{"compound": "clean Cu(111)", "system": "ordered monolayer of the thiol C8H18S (R-SH → RS* + ½ H2, R = octyl), 4.55 × 10¹⁴ molecules/cm², 1 per cell", "method": "rev-vdW-DF2", "remark": "not checked against measurements; without the metal adatoms that real thiolates bind", "SAM formation energy per molecule vs the unfunctionalized surface and gas-phase precursor (negative if exothermic) [eV]": -1.71, "ΔE_rxn per unit area (vs uncoated surface + gas, negative if exothermic) [eV/nm²]": -7.8}